Cs2NaUBr6 (Fm-3m)
functional: r²SCAN+U
magnetic moment: 0.30 μB per atom

Cs2RbNiBr6 (P-3m1)
functional: r²SCAN+U+rVV10
magnetic moment: 0.10 μB per atom

CoNiPd3 (P21/m)
functional: r2SCAN
magnetic moment: 0.78 μB per atom

Rb3MnSc2Se6 (C2/m)
functional: r²SCAN+rVV10
magnetic moment: 0.00 μB per atom